Cl6 I2 Rb3 U1 (space group C2/m) / r²SCAN+U / Vzz(I) 6.47 ×10²¹ V/m² / iodine electric field gradient (EFG) asymmetry parameter 0.30 / magnitude of the I quadrupole coupling constant 108 MHz / highest NQR transition frequency for I 31.7 MHz
Nb1 Ru1 Si2 Y2 (space group P-4m2) / r2SCAN / Vzz(Y) -3.18 ×10²¹ V/m² / yttrium electric field gradient (EFG) asymmetry parameter 0.02 / Vzz(Nb) 1.60 ×10²¹ V/m² / niobium electric field gradient (EFG) asymmetry parameter 0.00 / magnitude of the Nb quadrupole coupling constant 12.4 MHz / highest NQR transition frequency for Nb 2.07 MHz
Na1 S3 Tl1 U1 (space group P2_1/m) / r²SCAN+rVV10 / Vzz(Na) 0.32 ×10²¹ V/m² / sodium electric field gradient (EFG) asymmetry parameter 0.12 / magnitude of the Na quadrupole coupling constant 0.794 MHz / highest NQR transition frequency for Na 0.398 MHz / Vzz(Tl) -7.46 ×10²¹ V/m² / thallium electric field gradient (EFG) asymmetry parameter 0.39
Ac1 Cr1 O8 P2 (space group P-3) / r²SCAN+U / Vzz(Cr) -1.18 ×10²¹ V/m² / chromium electric field gradient (EFG) asymmetry parameter 0.00 / magnitude of the Cr quadrupole coupling constant 4.28 MHz / highest NQR transition frequency for Cr 2.14 MHz / Vzz(Ac) -12.1 ×10²¹ V/m² / actinium electric field gradient (EFG) asymmetry parameter 0.00
Pb1 Ra4 Te5 (space group I4/mmm) / r²SCAN+rVV10 / Vzz(Pb) -13.8 ×10²¹ V/m² / lead electric field gradient (EFG) asymmetry parameter 0.00
Cu2 La1 O4 S2 Sb2 (space group I4/mmm) / r²SCAN+rVV10 / Vzz(O) 8.72 ×10²¹ V/m² / oxygen electric field gradient (EFG) asymmetry parameter 0.94 / magnitude of the O quadrupole coupling constant 5.40 MHz / highest NQR transition frequency for O 1.44 MHz / Vzz(S) -4.22 ×10²¹ V/m² / sulfur electric field gradient (EFG) asymmetry parameter 0.00
Cu1 In1 Np1 Se3 (space group Cmcm) / r²SCAN+rVV10 / Vzz(Cu) 0.42 ×10²¹ V/m² / copper electric field gradient (EFG) asymmetry parameter 0.20 / magnitude of the Cu quadrupole coupling constant 2.25 MHz / highest NQR transition frequency for Cu 1.13 MHz / Vzz(In) 1.61 ×10²¹ V/m² / indium electric field gradient (EFG) asymmetry parameter 0.57
As2 Ba1 Pd5 (space group Immm) / r2SCAN / Vzz(Ba) 2.65 ×10²¹ V/m² / barium electric field gradient (EFG) asymmetry parameter 0.44 / magnitude of the Ba quadrupole coupling constant 15.1 MHz / highest NQR transition frequency for Ba 7.81 MHz / Vzz(As) -12.6 ×10²¹ V/m² / arsenic electric field gradient (EFG) asymmetry parameter 0.78
Al2 Ba1 (space group Fd-3m) / r2SCAN / Vzz(Ba) 0.00 ×10²¹ V/m² / Vzz(Al) 0.93 ×10²¹ V/m² / aluminum electric field gradient (EFG) asymmetry parameter 0.00 / magnitude of the Al quadrupole coupling constant 3.30 MHz / highest NQR transition frequency for Al 0.989 MHz
O9 Si3 Ti1 Tl2 (space group P6_3/m) / r2SCAN / Vzz(Si) 3.27 ×10²¹ V/m² / silicon electric field gradient (EFG) asymmetry parameter 0.80
Ag2 Cl6 H1 Mn1 (space group Pnnm) / r²SCAN+U / Vzz(H) 0.55 ×10²¹ V/m² / hydrogen electric field gradient (EFG) asymmetry parameter 0.03 / magnitude of the H quadrupole coupling constant 0.038 MHz / highest NQR transition frequency for H 0.029 MHz
C1 Hf2 In2 (space group R-3m) / r2SCAN / Vzz(Hf) 9.62 ×10²¹ V/m² / hafnium electric field gradient (EFG) asymmetry parameter 0.00 / magnitude of the Hf quadrupole coupling constant 784 MHz / highest NQR transition frequency for Hf 168 MHz / Vzz(In) -22.9 ×10²¹ V/m² / indium electric field gradient (EFG) asymmetry parameter 0.00